amorphous C44H31B25 at 2.473 g/cm³
functional: r2SCAN with HSE06's shift
remark: a learned potential made the glass; this method failed a lab check: refractive index
optical constant n at 633 nm: 2.692

amorphous C₀.₆₅B₀.₂₈H₀.₀₇ (3.063 g/cm3)
functional: r2SCAN with HSE06's shift
remark: a learned potential made the glass; this method failed a lab check: refractive index
optical constant n at 633 nm: 3.320

amorphous SnO₂-In₂O₃-SiO₂-Ga₂O₃ (32.7 mol% SiO₂, 17.6 mol% In₂O₃ and 3.6 mol% Ga₂O₃, balance SnO₂)
functional: r2SCAN with HSE06's shift
remark: a learned potential made the glass
optical constant n at 633 nm: 1.893

amorphous In42Sn24Hf22Zn12 oxide
functional: r2SCAN with HSE06's shift
remark: a learned potential made the glass
optical constant n at 633 nm: 2.069

amorphous Sn75Ga25 oxide
functional: r2SCAN with HSE06's shift
remark: a learned potential made the glass
optical constant n at 633 nm: 2.039

amorphous Zn56Sn44 oxide
functional: r2SCAN with HSE06's shift
remark: a learned potential made the glass
optical constant n at 633 nm: 2.076

amorphous Ga₂O₃-doped SnO₂ (20.5 mol% Ga₂O₃)
functional: r2SCAN with HSE06's shift
remark: a learned potential made the glass
optical constant n at 633 nm: 2.022

amorphous SnO₂-In₂O₃-Al₂O₃ (20.8 mol% In₂O₃ and 13.4 mol% Al₂O₃, balance SnO₂)
functional: r2SCAN with HSE06's shift
remark: a learned potential made the glass
optical constant n at 633 nm: 2.013